Computed values

formula	symmetry	case	theory	remark	result	expt.
AgIn$_{2}$PSe$_{2}$	I-4m2	-	GW (G0W0 from r2SCAN)	-	calculated lowest direct bandgap 0.677 eV	-
CdNiF4	-	(010) film, about 10 Å thick ({110} on the underlying tetragonal axes), with Br for the outermost F	r²SCAN	-	EA 5.00 eV	-
Ca$_{4}$Zn$_{2}$Cd$_{2}$As$_{3}$P	Pm	-	HSE06	-	formation energy from the elements -0.80 eV per atom	-
Sc$_{3}$C$_{2}$	P-3m1	nitrogen on the carbon site, 1/14 substitution	v2-sregTM	-	N(E) within ~0.4 eV of E$_{F}$ 0.428 states/eV per atom	-
Ru$_{2}$Co(0001)	P-3m1	12.6-Å-thick slab	LDA	-	N(E) within ~0.2 eV of E$_{F}$ 1.477 states/eV per atom; spin polarization near the Fermi level -5.28 %; maximum local spin moment 0.571 μ_B	-
In$_{2}$GaP$_{3}$	P2$_{1}$	neutral missing phosphorus atom (next to 1 Ga and 3 In), 24 atoms per supercell, pure elements as reference	HSE06	doubtful: it includes the strain energy of another functional's geometry	defect formation energy 2.93 eV	-
Hf$_{9}$Zr$_{3}$N$_{5}$F	Cm	intermediate defect pair	optB88-vdW	-	N(E) within ~0.4 eV of E$_{F}$ 0.610 states/eV per atom	-
ZrSn$_{3}$O$_{8}$	Immm	-	GGA-PBEsol	-	hole eff. mass (directional harmonic avg.) 1.590 mₑ; alloy formation enthalpy from the P42/mnm parent compounds SnO$_{2}$ and ZrO$_{2}$ 21.20 meV/atom	-
Y$_{6}$AsSe$_{5}$(010)	C2/m	12.1-Å-thick slab	HSE12s	-	N(E) within ~0.2 eV of E$_{F}$ 0.406 states/eV per atom	-
Ta$_{2}$NbWC$_{4}$	P4mm	-	r2SCAN+SOC	doubtful: it includes the strain energy of another functional's geometry	formation energy from the elements -0.47 eV per atom	-
hexagonal LaH3O3	P63/m	neutral H vacancy, 28-atom cell	r2SCANh	-	calculated largest energy gap near the Fermi level 2.620 eV; calculated HOMO-LUMO energy gap ΔE$_{HL}$ 2.376 eV; net spin magnetic moment per cell 1 μ_B; maximum local spin moment 0.730 μ_B	-
Ti$_{2}$W$_{2}$CrMoCo$_{10}$	Imm2	-	r²SCAN	doubtful: it includes the strain energy of another functional's geometry	formation energy from the elements 0.08 eV per atom	-
CuZrF6	C2/m	(001) surface, 12.4 Å film	r2SCAN+D3(BJ)-ATM	-	calculated band gap 0.86 eV	-
Cu$_{2}$ZnI$_{4}$	P-42m	gallium on the zinc site, 1/4 substitution	GGA-PBEsol	-	net spin magnetic moment per cell 0.926 μ_B; maximum local spin moment 0.211 μ_B	-
RhPt2Bi4	C2/m	-	PET-MAD-S 1.6 (machine-learned potential)	-	Voigt–Reuss–Hill shear modulus 26.44 GPa; aggregate Young's modulus Y (VRH) 71.10 GPa; ν (Hill average) 0.344; longitudinal sound speed in the polycrystalline material 2.935 km s⁻¹; speed of sound (shear waves, polycrystal) 1.430 km s⁻¹; Debye temperature from elastic constants 165.0 K	-
Zr$_{2}$TiAl$_{3}$	P6$_{3}$/mmc	-	r²SCAN	-	N(E) within ~0.4 eV of E$_{F}$ 0.864 states/eV per atom	-
Sr4BiTe2Br	I4/mmm	-	MACE-MPA-0+D3(BJ) (machine-learned potential)	-	lowest zone-center optical phonon frequency (negative if imaginary) 54.29 1/cm	-
Sc$_{2}$SiSe(001)	Cmcm	5.6-Å-thick slab	LDA	-	N(E) within ~0.2 eV of E$_{F}$ 0.707 states/eV per atom	-
Mg$_{3}$Cd$_{3}$Zn$_{2}$O$_{8}$	Amm2	neutral missing magnesium atom (site 2 of 3), 32-atom simulation cell	r²SCAN	doubtful	net spin magnetic moment per cell 1.92 μ_B; maximum local spin moment 0.247 μ_B	-
CoNiAs	Pnma	(010) surface, 7.0 Å film	GGA-PBEsol	-	surface energy σ 1.86 J m-2	-
Mo$_{2}$Ru$_{3}$Co$_{3}$	Amm2	-	HSE06	-	N(E) within ~0.4 eV of E$_{F}$ 0.507 states/eV per atom	-
CdHg2S2Se	Cmc21	Te substituting for S, 1 in 12	r2SCAN+SOC	doubtful: it includes the strain energy of another functional's geometry	energy of substitution 0.38 eV	-
La2PdAl2	C2/m	(110) surface, 8.4 Å film	HISS	doubtful: it includes the strain energy of another functional's geometry	surface energy σ 1.09 J m-2	-
Cd4SeTe3	Amm2	-	GGA-PBEsol	-	bulk modulus B 44 GPa	-
Rb$_{2}$PdO$_{2}$(010)	Immm	12.3-Å-thick slab	HSE06	-	average nearest-neighbour interatomic distance 2.322 Å; extent of the slab's atomic coordinates along the surface normal 10.89 Å; separation of the closest pair of atoms 2.033 Å	-
Hf$_{2}$ZrIn$_{4}$	P4/mbm	-	r²SCAN	-	N(E) within ~0.4 eV of E$_{F}$ 0.627 states/eV per atom; alloy formation enthalpy from the P4/mbm parent compounds Hf$_{3}$In$_{4}$ and Zr$_{3}$In$_{4}$ 14.27 meV/atom	-
MgCd$_{2}$SSe$_{2}$(010)	Cmc2$_{1}$	7.3-Å-thick slab	HISS	-	ionization potential 6.87 eV	-
Zn$_{2}$NI	Pnma	tellurium on the iodine site, 1/8 substitution	GGA-PBEsol	-	net spin magnetic moment per cell 1 μ_B; maximum local spin moment 0.348 μ_B	-
potassium tetrafluoronickelate (K$_{2}$NiF$_{4}$)	I4/mmm	-	LDA+U+SOC	not the ground state	maximum local spin moment 1.845 μ_B; largest absolute orbital contribution to an atom's magnetic moment 0.315 μ_B	ordered moment 2 μB (K2NiF4 type, for Ni)
TiPt$_{2}$Al$_{4}$	R-3m	-	r²SCAN	-	total magnetic moment per atom 0.14 μB per atom	-
Fe$_{2}$Co$_{2}$PtNi(10-10)	P-3m1	10.5-Å-thick slab	WC	-	total magnetic moment per atom 1.66 μB per atom	-
Zr6Co4AgAu	I4/mmm	-	HSE06	doubtful: the cells may be in different spin or electronic states, so their differences needn't come from the stated change	N(E) within ~0.4 eV of E$_{F}$ 0.874 states/eV per atom	-